DFT results

* gamma′-Co3W, (111)-oriented surface, 6.2 Å slab: PBE WF 5.13 eV